First-principles data

tetragonal CoNb4Si (P4/mcc), neutral Si-site vacancy (V(Si)), Si-rich by r²SCAN → unrelaxed formation energy E_f 3.71 eV, net magnetic moment change Δμ 0.0 μB